When C10H4N2S6 (P-1) is calculated with HSE06, the calculated band gap is 1.10 eV.
When K2AcPuS4 (P2/m) is calculated with r²SCAN+rVV10, the calculated band gap is 0.76 eV.
When PdCu4Ag (Cmmm) is calculated with r²SCAN, the calculated band gap is 0.00 eV.
When Cs2AgNbO4 (I-4) is calculated with HSE06, the calculated band gap is 4.00 eV.
When Rb4Y3PaS8 (R-3m) is calculated with r²SCAN+rVV10, the calculated band gap is 0.00 eV.
We ran r²SCAN on HfTi2AgN (P4/mmm) and found that its calculated band gap is 0.00 eV.
When Ca4FeAl5Si6O24(OH)2 (Pm) is calculated with r²SCAN+U, the calculated band gap is 2.79 eV.
When Cd(SH)I (Pmn21) is calculated with r²SCAN+rVV10, the calculated band gap is 1.89 eV.
In the lab, Pt (Fm-3m) shows a band gap of 0 eV (a metal, no gap). We ran HSE06 on hexagonal close-packed Pt and found that its calculated band gap is 0.00 eV.
When AgSn2SeS3 (R-3m) is calculated with HSE06, the calculated band gap is 0.00 eV.
We ran r²SCAN+U on SmCu3Fe4O12 (Im-3) (remark: 4f levels left out) and found that its calculated band gap is 0.99 eV.
When Ba2IBrF2 (P4mm) is calculated with HSE06, the calculated band gap is 5.43 eV.
We ran r²SCAN on Gd2(CO3)3 (I213) and found that its calculated band gap is 4.86 eV.
When ordered Rb0.5K1.5PdAs (Pm) is calculated with r²SCAN+rVV10, the calculated band gap is 0.00 eV.
We ran r²SCAN+U on SnNbMoO6 (P42nm) and found that its calculated band gap is 1.57 eV.
When K3Ho(PO4)2 (P21/m) is calculated with r²SCAN (remark: 4f levels left out), the calculated band gap is 6.00 eV.